DFT results

DFT (PBEsol) run on Mo2ZrO8, Nb_Mo in a sheet, dopant: Nb, 16.7% (remark: doubtful: the cell's symmetry or starting geometry may have kept it from a lower structure) finished: work function Φ = 8.5 eV